Computed values

formula	symmetry	theory	real dielectric function ε_1(633 nm)	imaginary part of the dielectric function at 633 nm
Y₂PtSn	P2₁/m	DFT (r2SCAN)	-1.2	19
LaNi₂Rh₃	P6/mmm	DFT (r2SCAN)	-13	27